Calculated properties

A15 Ti3Pt, Zn_Pt center, 1 in 8 / GGA-PBEsol / substitution energy: 2.1 eV
Cs3LaI6 in P42/m, Sr_La center, 1 in 4 / r²SCAN+rVV10 / substitution energy: 2.2 eV
rock-salt ZrN in Fm-3m, Pt substituting for Zr, 1 in 27 / GGA-PBEsol (remark: doubtful) / substitution energy: 5.9 eV
NaMgIrH6 in F-43m, Mn_Ir center, 1 in 4 / SCAN (remark: doubtful: it includes the strain energy of another functional's geometry) / substitution energy: 3.3 eV
CaScS2 in R-3m, Cd_Ca center, 1 in 7 / HSE06 (remark: doubtful: it includes the strain energy of another functional's geometry) / substitution energy: 3.6 eV
Ru2B3 in P63/mmc, Zr_Ru center, 1 in 16 / MACE-MPA-0 (machine-learned potential) / substitution energy: 0.4 eV
Hf5Zr2N2 in C2/m, O substituting for N, 1 in 8 / r²SCAN / substitution energy: -1.7 eV
Fe2CoPt3Ni2 in Pmmm, Al_Fe center, 1 in 8 / SOGGA (remark: doubtful: it includes the strain energy of another functional's geometry) / substitution energy: -1.7 eV
C40 CrSi2 in P6222, Mn_Si center, 1 in 18 / r²SCAN / substitution energy: 0.9 eV
Tl2Hg3Se4 in C2/c, P_Se center (site 1 of 2), 1 in 16 / LDA (remark: doubtful: it includes the strain energy of another functional's geometry) / substitution energy: 1.3 eV
HfRhNiZn in I-4m2, Zr substituting for Hf, 1 in 8 / GGA-PBEsol / substitution energy: 0.1 eV
Zr2Co3Si4 in P21/c, Ta substituting for Zr, 1 in 8 / MACE-MPA-0 (machine-learned potential) / substitution energy: 0.9 eV